[HSE06] monoclinic ZrO₂ (space group No. 14), point defect Se_O, charge +1, spin 1/2, on the O site with 3 Zr at a mean 2.09 Å, about C1 symmetry, nucleus: Zr with 6 O at 2.05 to 2.28 Å and 1 Se at 2.54 Å, 2.54 Å from the atom with the most spin (remark: this charge is never the stable one; the isotropic part lacks core polarization): axial ⁹¹Zr hyperfine coupling b (A∥ = a + 2b) = -4.86 MHz